PBE predicts that Al2CuRh2 [P3m1] (remark: doubtful: it includes the strain energy of another functional's geometry) has a formation energy from the elements of -0.5 eV/atom.

PBE0@PBE gives a sheet of PtZr2S3Se3 a CBM depth below vacuum of 4.2 eV.

PBEsol gives MoW2Si6 [C222] ((100) biaxial strain, ε = -0.8%) a strain energy Es of 2.969 meV atom⁻¹ and a mean in-plane stress σ∥ (positive = tensile) of -4.434 GPa.

HSE06 predicts that zincblende AlP [F-43m] ((001) biaxial strain, ε = +1.6%) has a calculated band gap Eg of 2.2 eV. In the lab, unstrained AlP (F-43m) shows a band gap of 2.5 eV (0 K).

PBE+D3(BJ) predicts that ordered In0.5Ga0.5O [P-6m2] has a V/N of 15 Å³ per atom.

GW (G0W0@PBE) predicts that wurtzite SiC (starting prototype: wurtzite) has a calculated direct gap Eg,dir of 4.954 eV. Experimentally, SiC (3C, F-43m) has a smallest direct gap of 6.0 eV (298 K).

WC gives AgCoMo3Nb3 [R3] ((0001) biaxial strain, ε = +1.5%) an average DOS within approximately ±0.2 eV of the Fermi level of 1.173 states/eV per atom, a degree of spin polarisation around EF of 9.68 % and a max. atomic spin moment ms of 0.940 μ_B.

HSE03 gives a sheet of PtSnSe4 a valence band maximum below the vacuum level of 6.0 eV.

LDA gives GaInSeTe [Pbcm] (remark: doubtful: it includes the strain energy of another functional's geometry) a formation energy from the elements of -0.3 eV/atom.

PET-OMat-S (machine-learned potential) predicts that Cs3SbAsI9 [P3m1] has a V/N of 48 Å³ per atom.

PBE gives SnMg2SrH8 [P-3m1] an effective mass of electrons of 0.38 m0.

LDA gives ReSTe [P63mc] a formation energy from the elements of -0.2 eV/atom.